Simulation summary

With r²SCAN+U, we obtain for BaMn2Fe4O11 (space group P63/mmc) a volume of 10.6 Å³/atom.
Calculations on Ni3Ge2 (space group Pnma) with r²SCAN yield a bulk modulus of 173 GPa.
With G₀W₀@r²SCAN (with r²SCAN's spin-orbit coupling added), we obtain for Rb2TiTeO6 (space group Fm-3m) a computed least direct gap by G0W0 with spin-orbit coupling of 3.06 eV and a computed excess of the least direct gap over the band gap by G0W0 with spin-orbit coupling of 0.05 eV.
With r²SCAN+U+rVV10, we obtain for FeZrCl6 (space group P-31c) (remark: the magnetic order is undecided) a net magnetic moment of 0.00 μB/atom.